Au2CdSnSeSTe2 [Cm] by DFT-r2SCAN => mean distance d_avg of the 4 nearest atoms from the Au site 2.676 Å